* Zr4Al2S (C2/m): r²SCAN bulk modulus 119 GPa
* La2O2Te (I4/mmm): HSE06 calculated least direct gap 3.06 eV, calculated band gap with spin-orbit coupling 2.58 eV, density 6.52 g/cm³, energy above competing phases -206 meV/atom